Simulation summary

DFT-r2SCAN gives monoclinic Ca$_{2}$FeCo$_{3}$Si$_{2}$P$_{2}$ (C2) (ε$_{biax}$ = +2.4% in the (001) plane) a longest distance from Fe to its first shell of neighbours of 2.243 Å and a strain normal to the (001) plane of -0.879 %.